First-principles data

1. ordered Ge0.5Si0.5O2 (C2): HSE06 hybrid DFT average volume per atom 18.3 Å3/atom